Bi2AlFeO6 (R3) by MACE-MPA-0 (machine-learned potential) (remark: not the ground state; without LO-TO splitting) => top zone-centre optical mode 616 cm^-1
CuPt-ordered Ga2PAs (R3m), -1% biaxial strain in the (0001) plane by MACE-MPA-0 (machine-learned potential) (remark: without LO-TO splitting) => top zone-centre optical mode 338 cm^-1